{"compound": "adlayer of CuCp on Al/Cu-terminated θ-CuAl2(101)", "system": "slab cell with a surface area of 1.41 nm²", "method": "optB88-vdW//rev-vdW-DF2", "remark": "not checked against measurements", "integral formation energy per adsorbate at 0.7 nm⁻², Cu(s)/CH4(g)/H2(g) references [eV]": 5.10, "integral formation energy per adsorbate at 1.4 nm⁻², Cu(s)/CH4(g)/H2(g) references [eV]": 5.14, "integral formation energy per adsorbate at 3.6 nm⁻², Cu(s)/CH4(g)/H2(g) references [eV]": 5.43, "integral formation energy per adsorbate at 4.3 nm⁻², Cu(s)/CH4(g)/H2(g) references [eV]": 5.56}
{"compound": "an adlayer of dmap on Al-terminated Ni2Al3(10-11)", "system": "1.93 nm² cell, dmap: 1-dimethylamino-2-propoxide", "method": "optB88-vdW//rev-vdW-DF2", "remark": "not checked against measurements", "⟨ΔEf⟩ per adsorbate at 0.5 nm⁻² vs. CH4(g), H2O(g), NH3(g), H2(g) [eV]": 1.71, "⟨ΔEf⟩ per adsorbate at 1.0 nm⁻² vs. CH4(g), H2O(g), NH3(g), H2(g) [eV]": 1.76, "⟨ΔEf⟩ per adsorbate at 1.6 nm⁻² vs. CH4(g), H2O(g), NH3(g), H2(g) [eV]": 1.78, "⟨ΔEf⟩ per adsorbate at 2.1 nm⁻² vs. CH4(g), H2O(g), NH3(g), H2(g) [eV]": 1.79, "⟨ΔEf⟩ per adsorbate at 2.6 nm⁻² vs. CH4(g), H2O(g), NH3(g), H2(g) [eV]": 2.05, "⟨ΔEf⟩ per adsorbate at 4.1 nm⁻² vs. CH4(g), H2O(g), NH3(g), H2(g) [eV]": 2.56}